Computed values

* Mo1 Si1 Ti1 (No. 69): DFT (PBEsol) longitudinal wave velocity of the polycrystalline aggregate 7.405 km s⁻¹, transverse elastic wave velocity in the polycrystal 4.238 km s⁻¹, ΘD (elastic) 574.2 K
* Be3 Cd1 Se2 Te2 (No. 5): DFT (PBEsol) longitudinal wave velocity of the polycrystalline aggregate 4.505 km s⁻¹, transverse elastic wave velocity in the polycrystal 2.524 km s⁻¹, ΘD (elastic) 299.2 K